Calculated properties

At the r²SCAN+U+rVV10 level, monoclinic Fe2(C2O4)(HPO4)2·4H2O (P2_1/c) shows a formation energy per atom of -1.53 eV atom⁻¹.

At the r2SCAN level, monoclinic rhodium palladium boride Rh3PdB2 (Pm) shows an average volume of rhodium atoms by Bader partitioning of 15.0 Å3, an average volume of palladium atoms by Bader partitioning of 15.0 Å3 and an average volume of boron atoms by Bader partitioning of 6.3 Å3.

According to r2SCAN, orthorhombic intermetallic FeCuZn4 (Cmmm) has an imaginary part of the dielectric constant due to interband transitions at 3 eV of 17 and an imaginary part of the dielectric constant due to interband transitions at 5 eV of 7.6.

At the r2SCAN level, tetragonal intermetallic CaHfTaIr2 (I-4m2) shows a colour parameter L* of 70, an a* (CIELAB colour) of 3, a yellowness (b*) of 4 and a chroma C* of 5.

At the r2SCAN level, orthorhombic yttrium chromium silicide YCrSi2 (Cmcm) shows a single-crystal elastic constant C11 of 164 GPa, a single-crystal elastic constant C12 of 61.4 GPa, a single-crystal elastic constant C13 of 46.9 GPa, a single-crystal elastic constant C22 of 210 GPa, a single-crystal elastic constant C23 of 74.8 GPa and a single-crystal elastic constant C33 of 164 GPa.

According to HSE06, SrFeF5 (C2/c) has a calculated band-gap energy of 4.97 eV.

At the r2SCAN level, rhombohedral lithium scandium neptunium selenide Li4Sc3NpSe8 (R-3m) shows a magnitude of the Np spin magnetic moment with spin-orbit coupling of 3.45 μ_B.

According to r²SCAN + spin-orbit coupling, cubic Ba2BN2Cl (I4_132) has a r²SCAN energy gap with spin-orbit interaction of 3.25 eV.

At the r2SCAN level, Ac2RuO6H (P21/c) shows a V_zz at the H nucleus of 0.37 ×10²¹ V/m², an electric field gradient asymmetry η at the hydrogen nucleus of 0.47, a H quadrupolar coupling constant C_Q (absolute value) of 0.025 MHz and a max. NQR freq. (H) of 0.022 MHz.

According to r2SCAN, hexagonal Sc3Ru3GeSi2 (P-62m) has a real permittivity ε′ at 633 nm of 2.2 and an imaginary part of the relative permittivity at 633 nm of 22.

At the r2SCAN level, tetragonal intermetallic YSc2Ag2 (P4/mbm) shows a mean net atomic charge of Y from Bader analysis of 0.99 e, a mean net atomic charge of Sc from Bader analysis of 1.39 e and a mean net atomic charge of Ag from Bader analysis of -1.88 e.

According to r2SCAN, rhombohedral silver manganese chromium sulfide Ag3MnCr8S16 (R3m) has a V_zz at the Mn nucleus of 0.03 ×10²¹ V/m².